First-principles data

Within HSE06, C₁₄H₂₁NO₃Si (space group P1̄) is found to have a theoretical least direct gap of 3.35 eV and a theoretical band gap with spin-orbit coupling of 3.31 eV.
RbP5 (space group Pmc21) was studied in r2SCAN+rVV10, where its electrons per atom (filled shells, Rb 4p) equals 6.0, its band centre from the valence band top (filled shells, Rb 4p) equals -10.92 eV, its electrons per atom (filled shells, P 3p) equals 3.5 and its band centre from the valence band top (filled shells, P 3p) equals -3.42 eV.